First-principles data

With HSE06 ΔSCF on r²SCAN+rVV10 geometries, we obtain for a Hf atom (in Cl3Hf; bonded to 3 Cl, and to O of the surface) of the adsorbed product of the step O-H* + HfCl4 → O-HfCl3* + HCl on Si0.5Ge0.5(100), with OH on each dimer's Si and H on its Ge, on alternate sides of the row (coverage 0.82 per nm²) (remark: its lab check passed, but had no case like this; one random arrangement of the alloy; its calibration, in a metal, may not carry over; the product may have lower forms; less sure, as electrons probably drifted into a level that the hole pulls down; less sure for a transition metal in a compound) a Hf 4f7/2 binding energy (referenced to the vacuum level of the adsorbate-free surface, calibrated to one measured line) of 21.99 eV.
Calculations on a surface Hf atom (bonded to 6 O, and to N of the adsorbate; 1.7 Å below the adsorbate-free surface's top heavy atom; one of 2 alike) beside intact adsorbed Hf(NMe2)4 on hydroxylated monoclinic HfO2(-111), with 2.3 terminal OH and 2.3 bridging OH per nm² (coverage 0.76 per nm²) with PBEsol ΔSCF on r²SCAN+rVV10 geometries (remark: its lab check passed, but had no case like this; its calibration, in a metal, may not carry over; at best metastable, as a reacted form is lower; less sure for a transition metal in a compound) yield a Hf 4f7/2 binding energy (referenced to the vacuum level of the adsorbate-free surface, calibrated to one measured line) of 20.92 eV.
With HSE06 ΔSCF on r²SCAN+rVV10 geometries, we obtain for a Hf atom (bonded to 4 O, and to N of the surface) of intact adsorbed Hf(OiPr)4 on β-Si3N4(0001) with 6.0 NH2 and 6.0 NH per nm² (coverage 0.67 per nm²) (remark: its lab check passed, but had no case like this; its calibration, in a metal, may not carry over; less sure for a transition metal in a compound) a Hf 4f7/2 binding energy (referenced to the vacuum level of the adsorbate-free surface, calibrated to one measured line) of 20.05 eV.
Calculations on a Hf atom (bonded to 4 Br, and to W of the surface) of intact adsorbed HfBr4 on clean W(110) (surface concentration Γ = 0.88 nm⁻²) with r²SCAN ΔSCF on r²SCAN+rVV10 geometries (remark: its lab check passed, but had no case like this; its calibration, in a metal, may not carry over; at best metastable, as a reacted form is lower; less sure for a transition metal in a compound) yield a BE(Hf 4f7/2) relative to the Fermi edge with single-line experimental calibration of 15.33 eV.
With PBEsol ΔSCF on r²SCAN+rVV10 geometries, we obtain for a Hf atom (in C6H16HfN2; bonded to 2 N, and to 3 O of the surface) of the adsorbed product of the step O-H* + O-Hf(NEtMe)3* → (O)2Hf(NEtMe)2* + HNEtMe (earlier: Hf(NEtMe)4 binds at O-H and loses NEtMe as HNEtMe) on hydroxylated hexagonal La2O3(0001), with 10.0 OH per nm² (coverage 0.83 per nm²) (remark: its lab check passed, but had no case like this; one of several forms of this termination; the surface is metastable, as it has a lower form; its calibration, in a metal, may not carry over; the product may have lower forms; a little less sure, as it converged slowly; less sure for a transition metal in a compound) a Hf 4f7/2 binding energy (referenced to the vacuum level of the adsorbate-free surface, calibrated to one measured line) of 18.20 eV.
Calculations on a Hf atom (bonded to 4 N, and to Mo of the surface) of intact adsorbed Hf(NMe2)4 on clean Mo(110) (surface concentration Γ = 0.89 nm⁻²) with PBEsol ΔSCF on r²SCAN+rVV10 geometries (remark: its lab check passed, but had no case like this; its calibration, in a metal, may not carry over; less sure for a transition metal in a compound) yield a BE(Hf 4f7/2) relative to the Fermi edge with single-line experimental calibration of 14.90 eV.
Calculations on a Hf atom (in Cl3Hf; bonded to 3 Cl, and to 3 O of the surface) of the adsorbed product of the step HfCl4 → HfCl3* + Cl* on bare SnO$_2$ rutile (110) surface (surface concentration Γ = 0.78 nm⁻²) with r²SCAN ΔSCF on r²SCAN+rVV10 geometries (remark: its lab check passed, but had no case like this; its calibration, in a metal, may not carry over; the product may have lower forms; less sure for a transition metal in a compound) yield a Hf 4f7/2 binding energy (referenced to the vacuum level of the adsorbate-free surface, calibrated to one measured line) of 23.55 eV.
Calculations on a Hf atom (bonded to 4 Cl, and to O of the surface) of intact adsorbed HfCl4 on surface of dried amorphous SiO$_2$, with exposed Si atoms under strain and 1.4 free OH per square nanometre (surface concentration Γ = 0.69 nm⁻²) with PBEsol ΔSCF on r²SCAN+rVV10 geometries (remark: its lab check passed, but had no case like this; one small patch, and a learned potential made the glass; the surface is metastable, as it has a lower form; its calibration, in a metal, may not carry over; at best metastable, as a reacted form is lower; less sure for a transition metal in a compound) yield a Hf 4f7/2 binding energy (referenced to the vacuum level of the adsorbate-free surface, calibrated to one measured line) of 23.02 eV.